{"compound": "Ni3Cu5In4(10-10) surface", "space_group": "P-3m1, No. 164", "system": "11.1 Å thick", "method": "vdW-DF3-opt2", "work function φ [eV]": 4.6}
{"compound": "InGaSSe", "system": "Si_{Ga} defect in a sheet, 1/9 substitution", "method": "SOGGA", "remark": "doubtful", "work function φ [eV]": 4.3}
{"compound": "B19 VPt(001) surface", "system": "14.2 Å thick", "method": "rev-vdW-DF2", "work function φ [eV]": 5.3}
{"compound": "Au2AgCuIn(11-20) surface", "space_group": "R3m, No. 160", "system": "7.4 Å thick", "method": "DFT-HSE06", "work function φ [eV]": 4.2}
{"compound": "CaMgAgGa(110) surface", "space_group": "F-43m, No. 216", "system": "12.2 Å thick", "method": "DFT-r2SCAN", "work function φ [eV]": 3.4}
{"compound": "Y2Hf2Ir3(10-11) surface", "space_group": "R-3m, No. 166", "system": "11.7 Å thick", "method": "DFT-r2SCAN", "work function φ [eV]": 3.3}
{"compound": "Ta2RuN3(10-10) surface", "space_group": "P-62m, No. 189", "system": "4.4 Å thick", "method": "HSE12", "work function φ [eV]": 4.7}
{"compound": "Pd8Si2S", "space_group": "C2/m", "system": "(110) surface, 3.8 Å film", "method": "TM", "work function φ [eV]": 4.6}
{"compound": "Ba2Au(001) surface", "space_group": "Fd-3m, No. 227", "system": "9.9 Å thick", "method": "r²SCAN+SOC", "work function φ [eV]": 2.4}
{"compound": "Ti5Ge", "space_group": "Cmmm", "system": "(010) surface, 12.7 Å film", "method": "r²SCAN+SOC", "work function φ [eV]": 4.6}
{"compound": "Ti5Zn4Al(110) surface", "space_group": "P4/mmm, No. 123", "system": "7.9 Å thick", "method": "DFT-PBEsol", "work function φ [eV]": 4.0}
{"compound": "Ta4Nb2C5(110) surface", "space_group": "C2/m, No. 12", "system": "13.5 Å thick", "method": "DFT-PBEsol", "work function φ [eV]": 3.7}
{"compound": "ZrCoC", "space_group": "P-62m", "system": "(10-10) surface, 5.1 Å film", "method": "DFT-HSE06", "remark": "doubtful: the cells may be in different spin or electronic states, so their differences needn't come from the stated change", "work function φ [eV]": 3.1}
{"compound": "Si4CGe3", "space_group": "P3m1", "system": "(11-20) surface, 5.5 Å film", "method": "DFT-PBEsol", "work function φ [eV]": 4.8}
{"compound": "CrPdP(10-10) surface", "space_group": "P-62m, No. 189", "system": "10.9 Å thick", "method": "DFT-PBEsol", "work function φ [eV]": 4.4}
{"compound": "Ag2In", "system": "(001) film, about 12 Å thick ({0001} on the underlying hexagonal axes), with Au for the outermost In", "method": "DFT-HSE06", "work function φ [eV]": 4.6}